Simulation summary

- SrV10O15 [Cmce]: r2SCAN+U theoretical density 5.00 g cm⁻³, energy above the lowest-energy combination of other phases -17 meV per atom
- Cs12K3Au4 [Im-3m], compare: elements: BEEF-vdW DFT formation energy E_form (BEEF-vdW) -0.199 eV per atom, formation energy uncertainty from the BEEF-vdW ensemble 0.096 eV per atom
- YTa3O9 [P21/m]: r2SCAN meta-GGA theoretical density 8.01 g cm⁻³, energy above the lowest-energy combination of other phases 1 meV per atom, cohesive energy per atom 7.43 eV per atom
- LiZrS2 [R-3m]: G0W0@r2SCAN G0W0 electron lifetime at 2 eV 1.82 fs, single-shot GW inelastic MFP of excited electrons at 2 eV 0.9 nm, single-shot GW inelastic MFP of excited electrons at 5 eV 0.9 nm
- orthorhombic MgGeN2 [Pna21]: r2SCAN meta-GGA maximum directional lattice thermal conductivity at 300 K from the Boltzmann transport equation with r2SCAN 67.57 W m-1 K-1
- K3ScSi2O7 [P63/mmc]: the Bethe-Salpeter equation (on r2SCAN's bands) S1 exciton binding energy (BSE) 0.804 eV, first bright exciton energy above S1 382 meV, energy of the first non-dark singlet exciton relative to the lowest singlet 382 meV, total oscillator strength f_tot of the first bright exciton 0.15 per nm³, oscillator strength f of the lowest-energy bright exciton, maximized over light polarization 0.2 per nm³
- TlScS2 [P63/mmc]: Meep, on r2SCAN with the gap of HSE06 extinction ratio of the wire-grid polariser at a wavelength of 193 nm 22.3 dB, pass-axis transmittance of the wire grid at 193 nm 32 %
- CaHfN2 [R-3m]: HSE06 hybrid DFT κph at 300 K along the most thermally conductive direction, from the BTE at the HSE06 level 17.64 W m-1 K-1, HSE06 isotope effect P = κ_pure/κ_nat − 1 on the lattice thermal conductivity at 300 K 2.18 %
- Ba2PrSbO6 [R-3]: r2SCANh static dielectric constant κ 21.5; vs experiment: Ba2PrSbO6 (Fm-3m): static permittivity 14.21 (at 1 MHz)
- LiAlTe2 [I-42d]: r2SCAN+rVV10 r2SCAN phonon thermal conductivity in the a direction at 300 K from Boltzmann transport theory 5.63 W m-1 K-1, BTE-calculated b-direction phonon thermal conductivity κph at 300 K in r2SCAN 5.63 W m-1 K-1, c-axis κ_lat at 300 K from first-principles Boltzmann transport (r²SCAN) 7.55 W m-1 K-1, thermal-conductivity-weighted median phonon mean free path at 300 K from r2SCAN BTE calculations 78.2 nm, Tr(κL)/3 of the isotopically pure material at 300 K (BTE, r2SCAN functional) 6.54 W m-1 K-1, four-phonon scattering rate of heat-carrying phonons normalized to their total rate at 300 K (Boltzmann equation, r2SCAN functional) 15.2 %
- ScInTe3(0001) surface [R3c]: r2SCAN+rVV10 surface energy 0.25 J/m²
- Sr2VO4 [Fd-3m]: HSE06 hybrid DFT (remark: the magnetic order is undecided) maximum local magnetic moment 0.75 μB, magnetic polarization J 0.00 T
- Ho2Co3Ga5 [Ibam]: r2SCAN meta-GGA bulk elastic modulus 109 GPa
- Ca2Pd4As3(116) surface [I-4m2]: r2SCAN meta-GGA surface energy 0.93 J/m²
- CuIn2PSe2 [I-4m2]: r2SCAN+rVV10 volume per atom 24.6 Å³ per atom
- sillenite-type Bi12TiO20: a fit to the RPA's screening (on r2SCAN's bands) screening parameter μ 1.30 Å⁻¹